First-principles data

crystal  space group  case  theory  remark  result
ordered Si₀.₂Ge₀.₈  R3̄m, rhombohedral  under an applied pressure of 3 GPa  GGA-PBEsol  doubtful: the gap is so narrow that the bands may be inverted  harmonic average of the effective mass of holes over crystal directions 0.075 m_0
KCoBr₃  P6₃/mmc, hexagonal  ferromagnetic  r2SCAN meta-GGA  -  volume per atom 28.9 A^3/atom
Hf3Rh  Cmcm  -  mBEEF  -  volume per atom 19.2 A^3/atom
antimony phosphide  C2/m, monoclinic  under an applied pressure of 0.5 GPa  r2SCAN meta-GGA  -  lattice parameter a 11.73 Å; length of lattice vector b 3.191 Å; c-axis length 6.109 Å; ρ 4.642 g/cm3; mean nearest-neighbor separation 2.386 Å; d_min(P–first shell) 2.201 Å
Nb₂MoO₈  Cmm2, orthorhombic  -3.6% uniaxial deformation along [010]  GW (G₀W₀@r2SCAN)  -  calculated E_gap 2.81 eV
V₄MoIr₅  P4/mmm, tetragonal  -  GGA-PBEsol  -  volume per atom 13.7 A^3/atom
C₅H₅N₃S  P1̄, triclinic  -  r2SCAN+rVV10  -  enthalpy of formation -0.02 eV/atom
SrRhH₆  R3̄m, rhombohedral  -  r2SCAN meta-GGA  -  electronic DOS in a window of about ±0.2 eV centered on the Fermi energy 0.743 states/eV per atom